In3BN4 (P-43m, no. 215)
functional: HISS
remark: without LO-TO splitting
highest Γ-point phonon frequency: 728 cm-1

HfNi5Al4 (P4/mmm, no. 123)
functional: GGA-PBEsol
remark: without LO-TO splitting
highest Γ-point phonon frequency: 375 cm-1

ordered Ga0.4Al0.6N (R3m, no. 160), -1.2% (0001) biaxial strain
functional: GGA-PBEsol
remark: without LO-TO splitting
highest Γ-point phonon frequency: 838 cm-1

Ba2AlTaO6 (Fm-3m, no. 225)
functional: HSE
remark: without LO-TO splitting
highest Γ-point phonon frequency: 798 cm-1

TaWPd2 (P4mm, no. 99)
functional: r²SCAN
remark: without LO-TO splitting
highest Γ-point phonon frequency: 185 cm-1

Ca3As2P (P-62m, no. 189)
functional: HSE
remark: without LO-TO splitting
highest Γ-point phonon frequency: 412 cm-1

NaCd2GaO4 (I-42m, no. 121), at the lattice parameters of AgCd2GaO4
functional: MACE-MPA-0 (machine-learned potential)
remark: without LO-TO splitting
highest Γ-point phonon frequency: 580 cm-1

In5As3SO2 (Pmm2, no. 25), -1.6% strain applied along the [100] axis
functional: GGA-PBEsol
remark: without LO-TO splitting
highest Γ-point phonon frequency: 498 cm-1

LaPtIn3 (I4mm, no. 107)
functional: GGA-PBEsol
remark: without LO-TO splitting
highest Γ-point phonon frequency: 194 cm-1

ZrTi2Te6 (P-31m, no. 162)
functional: r²SCAN+D3(BJ)
remark: without LO-TO splitting
highest Γ-point phonon frequency: 256 cm-1

KLaBaF6 (P-6, no. 174), at the lattice parameters of KLaPbF6
functional: r²SCAN
remark: without LO-TO splitting
highest Γ-point phonon frequency: 416 cm-1

HgCd4SSe4 (R3m)
functional: r²SCAN
remark: without LO-TO splitting
highest Γ-point phonon frequency: 274 cm-1